Calculated properties

## Co₂CuAl₄(110) surface [No. 139], 9.8-Å-thick slab
PBEsol results
γ_surf: 1.8 J m-2

## BaGaAlTe₄(100) surface [No. 125], 8.4-Å-thick slab
HSE06 results
γ_surf: 0.2 J m-2

## MgNi₂P₂(100) surface [No. 139], 9.6-Å-thick slab
MACE-MPA-0 (machine-learned potential) results
γ_surf: 0.9 J m-2

## TiTaC₂(101̄0) surface [No. 164], 3.6-Å-thick slab
r2SCAN results
γ_surf: 3.0 J m-2

## V₂ZnN(101̄0) surface [No. 194], 12.4-Å-thick slab
PBEsol results
γ_surf: 2.7 J m-2

## HgGa2Po4 [I-42m], (101) surface, 5.5 Å film
PET-MAD-S 1.6 (machine-learned potential) results
γ_surf: 0.3 J m-2

## TlSe-type InGaSe₂(100) surface, 8.1-Å-thick slab
r2SCAN results
γ_surf: 0.1 J m-2

## KLiBr₂(010) surface [No. 63], 14.5-Å-thick slab
r2SCAN results
γ_surf: 0.3 J m-2

## Sc₃Zr(112̄0) surface [No. 187], 4.9-Å-thick slab
PBEsol results
γ_surf: 1.4 J m-2

## Ba₃SiCl₂(100) surface [No. 71], 7.0-Å-thick slab
PBEsol results
γ_surf: 0.5 J m-2

## NbW₂Mo₈(110) surface [No. 12], 8.3-Å-thick slab
WC results
remark: doubtful: it includes the strain energy of another functional's geometry
γ_surf: 3.6 J m-2

## YRuZn₂(100) surface [No. 139], 6.0-Å-thick slab
PBEsol results
γ_surf: 1.7 J m-2

## Ir2Si [Pnma], (001) surface, 15.3 Å film
r2SCAN results
γ_surf: 2.2 J m-2

## half-Heusler YbPdBi(110) surface, 11.7-Å-thick slab
PBEsol results
γ_surf: 1.0 J m-2

## HfTiMoNi [P4mm], (110) surface, 4.5 Å film
HISS+SOC results
remark: doubtful: it includes the strain energy of another functional's geometry
γ_surf: 2.2 J m-2

## Hf5CN4 [I4/mmm], (001) surface, 11.3 Å film
LDA results
remark: doubtful: it includes the strain energy of another functional's geometry
γ_surf: 2.1 J m-2